crystal  system  functional  result
pair of neutral Kr and Sn atoms in vacuum  lowest electronic state found, spin-unrestricted  scalar-relativistic r2SCAN  expectation value of S² at a separation of 0.3 Å 2.02; expectation value of S² at a separation of 0.35 Å 2.02; expectation value of S² at a separation of 0.4 Å 2.00; expectation value of S² at a separation of 0.45 Å 6.01; expectation value of S² at a separation of 0.5 Å 6.00; expectation value of S² at a separation of 0.6 Å 6.01
pair of neutral C and Ta atoms in vacuum  lowest electronic state found, spin-unrestricted  scalar-relativistic r2SCAN  expectation value of S² at a separation of 0.2 Å 0.75; expectation value of S² at a separation of 0.25 Å 0.75; expectation value of S² at a separation of 0.3 Å 0.75; expectation value of S² at a separation of 0.35 Å 0.75; expectation value of S² at a separation of 0.4 Å 0.75; expectation value of S² at a separation of 0.45 Å 0.75